Computed values

amorphous InGaZnO4 (cooled at 270 K/ps), Ga atom (neighbours O at 1.83, 1.87, 1.89 and 1.90 Å; nearest metal Zn at 2.94 Å; 4.63 Å from the defect) at an O vacancy (charge +1; the missing O was bonded to 1 In, 1 Ga and 2 Zn; nearest metals Ga at 1.8 Å, In at 2.1 Å, Zn at 2.3 Å, Zn at 2.5 Å and In at 3.6 Å) by LAK on r2SCAN geometries (remark: a learned potential made the glass; this form is never the stable one in HSE06) => s-projected atomic spin population (PAW sphere) 0.003 electrons, spin-up minus spin-down p occupancy of the atom's PAW sphere 0.005 electrons, n_d↑ − n_d↓ in the atom's PAW sphere 0.001 electrons